Ni growth on Ni(111) by thermal ALD, half-cycle A: Ni(CH2CHCH2)2, half-cycle B: N2O (doses: 10 Pa for 2 s then 100 Pa for 10 s, with 5 s purges) was studied in a mean-field microkinetic model on r²SCAN+rVV10//rev-vdW-DF2 (worse than guessing on published processes) (remark: this model missed its lab check; the model has no sink for the precursor's carbon, so any that stays limits growth; no sign that the precursor is stable), where its highest temperature of the ALD window (scanned from 50 to 400 °C) equals 325 °C.